Q: What does r²SCAN+rVV10 shifted to the HSE06 gap give for K₂GeBr₂Cl₂ (space group I4/mmm, tetragonal)?
A: The calculated absorption onset energy minus bandgap is 0.00 eV, the absorption threshold for vertical transitions at α = 10 μm⁻¹ is 2.04 eV, the direct optical absorption coefficient α at λ = 589 nm is 11 per μm and the ideal solar cell efficiency η (thickness L = 0.5 μm, direct absorption) is 24.3 %.

Task: estimate the DFT (r2SCAN) result for Pb(OH)I (space group Pnma, orthorhombic).
Answer: ratio of bulk modulus to shear modulus 2.21, longitudinal wave velocity 2.46 km/s, shear wave velocity 1.30 km/s, mean sound speed 1.46 km/s, ΘD 155 K and minimum lattice thermal conductivity κ_min 0.36 W/mK